When La2Pt2Sn [P2/m, No. 10] is calculated with PBEsol, the calculated E_gap is 0.00 eV.
We ran r²SCAN on silver incorporated on the palladium sublattice in CuHfPd [P4/nmm, No. 129] (1 of 8 replaced) and found that its a is 3.395 Å, its cell parameter along the c axis is 8.361 Å, its avg. dopant–NN distance (10 neighbors) is 2.830 Å and its volumetric strain based on volume per atom is 0.526 %.
We ran r2SCAN+D3(BJ) on ordered PtSe1.5Te0.5 [C2/m, No. 12] and found that its calculated E_gap is 0.00 eV.
We ran SCAN on a 2D slab of ISi2Te2 [P-1, No. 2] (4-layer) and found that its electron affinity is 3.40 eV.
When the (10-10) surface of Hg2NbF6 [P-31m] (17.3 Å film) is calculated with r2SCAN+D3(BJ)-ATM (remark: doubtful), the work function is 6.38 eV.
When the (100) surface of Ti3C [Immm] (9.1 Å film) is calculated with r²SCAN, the work function is 3.13 eV.
We ran PBEsol on a neutral cadmium-on-lithium antisite in CdGeLi2 [Fm-3m, No. 225] (32-atom supercell) and found that its mean density of states in a window of roughly ±0.4 eV centred on EF is 0.250 states/eV per atom.
When Mg substituting for Na (site 1 of 2) in Na2AgPbCl6 [R3] (1 in 8) is calculated with LDA (remark: doubtful: it includes the strain energy of another functional's geometry), the substitution energy is -1.66 eV.
We ran HSE06 on the (101) surface of WCo5Al4 [P4/mmm] (10.9 Å film) and found that its work function is 3.60 eV.
When CuGdGe [P6_3/mmc, No. 194] is calculated with PBEsol+SOC, the net spin moment is 2.33 μ_B/atom.
We ran PBEsol on a neutral nickel vacancy in Ni2P2Sc [I4/mmm, No. 139] (25-atom host supercell, chemical potentials taken from the elemental phases) and found that its defect formation energy is 0.85 eV.
We ran rMS-RPBEl on a neutral zirconium vacancy (13-fold site) in AuSn2Zr6 [P31m, No. 157] (27-atom host supercell, chemical potentials taken from the elemental phases) (remark: doubtful: it includes the strain energy of another functional's geometry) and found that its defect formation energy is 3.19 eV.